{"compound": "In₃GaN₄", "space_group": "No. 6", "system": "Cd-for-Ga substitution, 1 in 4", "method": "r2SCAN", "theoretical largest energy gap near the Fermi level [eV]": 0.462, "theoretical gap between the highest occupied and lowest unoccupied levels [eV]": 0.000}
{"compound": "Na₂LiRh₃O₆", "space_group": "No. 12", "system": "P-for-O substitution (site 2 of 2), 1 in 18", "method": "PBE+rVV10L", "net magnetic moment of the simulation cell (spin only) [Bohr magnetons]": 0.987, "largest local spin magnetic moment μ_spin [Bohr magnetons]": 0.150}
{"compound": "TiSi₃C₄ (11-20)", "space_group": "No. 156", "system": "4.7 Å film", "method": "PBEsol", "average nearest-neighbor distance ⟨d_NN⟩ [Å]": 1.840, "z_max − z_min of the slab's atomic positions [Å]": 3.479, "smallest interatomic separation [Å]": 1.780}
{"compound": "NbWS₃Se", "space_group": "No. 156", "system": "neutral H in an interstitial position, 24-atom cell, from the pure elements", "method": "PBE+D3(BJ)", "E_f [eV]": -0.47}
{"compound": "NbWTe₂S₂", "system": "2D sheet", "method": "r2SCAN", "remark": "doubtful", "density of states within about 0.4 eV of the Fermi energy [states/eV per atom]": 0.478}
{"compound": "B27 iron monoboride (0 0 1)", "system": "4.0 Å film", "method": "LDA", "density of states within about 0.2 eV of the Fermi energy [states/eV per atom]": 0.584, "degree of spin polarisation around E_F [%]": -28.58, "largest local spin magnetic moment μ_spin [Bohr magnetons]": 2.213}
{"compound": "BaMg₄Si₃", "space_group": "No. 123", "system": "neutral Mg interstitial, 32-atom cell, from the pure elements", "method": "PBE+D4", "remark": "doubtful: it includes the strain energy of another functional's geometry", "E_f [eV]": 1.79}
{"compound": "cubic strontium difluoride (1 1 1)", "system": "6.8 Å film", "experimental value": "SrF2 (Fm-3m): ionisation energy = 10.96 eV (printed as work function, Fermi energy plus half the gap)", "method": "rSCAN", "valence band maximum below the vacuum level [eV]": 8.13}